Simulation summary

[r2SCAN] MnCoP4 [P21212], (102) surface, no spin: work function φ = 5.10 eV